Compound, Space group, Method, DOS near E_F (about ±0.4 eV) [states/eV per atom], Mixing enthalpy with respect to I4mm HfTiNb2Ge2 and I4mm ZrTiNb2Ge2 [meV atom⁻¹]
HfZrTi2Nb4Ge4, Amm2, PBEsol, 0.551, 0.158